Simulation summary

| Formula | Symmetry | System | Theory | Result |
|---|---|---|---|---|
| HfZrSSe3 | P3m1 | - | rVV10 | calculated widest band gap in the vicinity of the Fermi level 0.326 eV; calculated E_LUMO − E_HOMO 0.326 eV |
| hexagonal ZrNbRuC (11-20) surface | P-6m2 | 6.2 Å thick | HSE12s | D(E) averaged from about 0.2 eV below to about 0.2 eV above EF 0.445 states/eV per atom |